Simulation summary

[RPBE at r2SCAN's lattice] wurtzite GaN [P6₃mc, hexagonal], Mn-Be pair (Mn_Ga–Beᵢ), defect charge +1, Cs point symmetry: average distance between the defect Be atom and 3 neighboring N atoms = 1.686 Å